We ran DFT-r2SCAN on alpha-Cd₃TeO₆ and found that its EFG V_zz (Te) is 1.31 ×10²¹ V/m² and its electric field gradient asymmetry η at the tellurium nucleus is 0.82. When tetragonal Pd₄Cu₃Ga in I4/mmm is calculated with DFT-r2SCAN, the EFG V_zz (Pd) is 2.62 ×10²¹ V/m², the electric field gradient asymmetry η at the palladium nucleus is 0.61, the Pd quadrupolar coupling magnitude is 41.7 MHz, the highest pure quadrupole resonance frequency of palladium is 11.8 MHz, the EFG V_zz (Ga) is 0.26 ×10²¹ V/m² and the electric field gradient asymmetry η at the gallium nucleus is 0.00. When monoclinic Zr₄Co₂Al₅ in P2/m is calculated with DFT-r2SCAN, the EFG V_zz (Co) is 7.64 ×10²¹ V/m², the electric field gradient asymmetry η at the cobalt nucleus is 0.26, the Co quadrupolar coupling magnitude is 77.6 MHz and the highest pure quadrupole resonance frequency of cobalt is 16.5 MHz. We ran DFT-r2SCAN on Sr3MgH8 in P63mc and found that its EFG V_zz (Sr) is 2.93 ×10²¹ V/m², its electric field gradient asymmetry η at the strontium nucleus is 0.97, its Sr quadrupolar coupling magnitude is 21.6 MHz, its highest pure quadrupole resonance frequency of strontium is 3.31 MHz, its EFG V_zz (Mg) is -0.50 ×10²¹ V/m² and its electric field gradient asymmetry η at the magnesium nucleus is 0.00. We ran r2SCAN+rVV10 on rhombohedral FrK₂Ag₃P₂ in R-3m and found that its EFG V_zz (Fr) is -9.90 ×10²¹ V/m², its electric field gradient asymmetry η at the francium nucleus is 0.00, its EFG V_zz (K) is 0.40 ×10²¹ V/m², its electric field gradient asymmetry η at the potassium nucleus is 0.00, its K quadrupolar coupling magnitude is 0.577 MHz and its highest pure quadrupole resonance frequency of potassium is 0.289 MHz. When cubic V₄Ni₂N in Fd-3m is calculated with DFT-r2SCAN, the EFG V_zz (Ni) is -4.11 ×10²¹ V/m², the electric field gradient asymmetry η at the nickel nucleus is 0.15, the Ni quadrupolar coupling magnitude is 16.1 MHz, the highest pure quadrupole resonance frequency of nickel is 8.09 MHz, the EFG V_zz (N) is 0.23 ×10²¹ V/m² and the electric field gradient asymmetry η at the nitrogen nucleus is 0.15. When rhombohedral BaSrCr₂O₈ in R-3 is calculated with DFT-r2SCAN, the EFG V_zz (Ba) is -10.7 ×10²¹ V/m², the electric field gradient asymmetry η at the barium nucleus is 0.00, the Ba quadrupolar coupling magnitude is 60.8 MHz, the highest pure quadrupole resonance frequency of barium is 30.4 MHz, the EFG V_zz (Sr) is -0.196 ×10²¹ V/m² and the electric field gradient asymmetry η at the strontium nucleus is 0.00. When rhombohedral Ca₃CoScO₆ in R-3c is calculated with r2SCAN+U, the EFG V_zz (Ca) is 1.84 ×10²¹ V/m², the electric field gradient asymmetry η at the calcium nucleus is 0.45, the Ca quadrupolar coupling magnitude is 1.81 MHz, the highest pure quadrupole resonance frequency of calcium is 0.380 MHz, the EFG V_zz (Co) is 0.77 ×10²¹ V/m² and the electric field gradient asymmetry η at the cobalt nucleus is 0.00. We ran DFT-r2SCAN on cubic Ga₄SnBi in F-43m and found that its EFG V_zz (Ga) is -2.42 ×10²¹ V/m², its electric field gradient asymmetry η at the gallium nucleus is 0.00, its Ga quadrupolar coupling magnitude is 10.0 MHz, its highest pure quadrupole resonance frequency of gallium is 5.01 MHz, its EFG V_zz (Sn) is 0.00 ×10²¹ V/m² and its EFG V_zz (Bi) is 0.00 ×10²¹ V/m². We ran r2SCAN+rVV10 on monoclinic Bi₄Te₅S in Cm and found that its EFG V_zz (S) is -5.98 ×10²¹ V/m², its electric field gradient asymmetry η at the sulfur nucleus is 0.09, its S quadrupolar coupling magnitude is 10.0 MHz and its highest pure quadrupole resonance frequency of sulfur is 5.02 MHz. When Fe(AsF3)2(AsF6)2 in P21/c is calculated with r2SCAN+U+rVV10, the EFG V_zz (Fe) is 20.5 ×10²¹ V/m² and the electric field gradient asymmetry η at the iron nucleus is 0.09. We ran r2SCAN+rVV10 on triclinic C₄H₁₀N₈O₆Sr in P-1 and found that its EFG V_zz (Sr) is 5.02 ×10²¹ V/m², its electric field gradient asymmetry η at the strontium nucleus is 0.88, its Sr quadrupolar coupling magnitude is 37.0 MHz and its highest pure quadrupole resonance frequency of strontium is 5.77 MHz. We ran r2SCAN+rVV10 on triclinic CuBrCl₃ in P-1 and found that its EFG V_zz (Cu) is -14.3 ×10²¹ V/m², its electric field gradient asymmetry η at the copper nucleus is 0.05, its Cu quadrupolar coupling magnitude is 75.8 MHz, its highest pure quadrupole resonance frequency of copper is 37.9 MHz, its EFG V_zz (Br) is 90.6 ×10²¹ V/m² and its electric field gradient asymmetry η at the bromine nucleus is 0.25. When Mg2FeH6 in Fm-3m is calculated with DFT-r2SCAN, the EFG V_zz (Mg) is 0.00 ×10²¹ V/m², the EFG V_zz (Fe) is 0.00 ×10²¹ V/m², the EFG V_zz (H) is 0.97 ×10²¹ V/m², the electric field gradient asymmetry η at the hydrogen nucleus is 0.00, the H quadrupolar coupling magnitude is 0.067 MHz and the highest pure quadrupole resonance frequency of hydrogen is 0.051 MHz. We ran r2SCAN+rVV10 on VTe2 in C2/m and found that its EFG V_zz (V) is 3.13 ×10²¹ V/m², its electric field gradient asymmetry η at the vanadium nucleus is 0.78, its V quadrupolar coupling magnitude is 3.94 MHz, its highest pure quadrupole resonance frequency of vanadium is 0.789 MHz, its EFG V_zz (Te) is -13.3 ×10²¹ V/m² and its electric field gradient asymmetry η at the tellurium nucleus is 0.30. We ran DFT-r2SCAN on orthorhombic MgCuGa₂ in Cmcm and found that its EFG V_zz (Mg) is 1.15 ×10²¹ V/m², its electric field gradient asymmetry η at the magnesium nucleus is 0.95, its Mg quadrupolar coupling magnitude is 5.53 MHz, its highest pure quadrupole resonance frequency of magnesium is 1.47 MHz, its EFG V_zz (Cu) is -1.09 ×10²¹ V/m² and its electric field gradient asymmetry η at the copper nucleus is 0.21.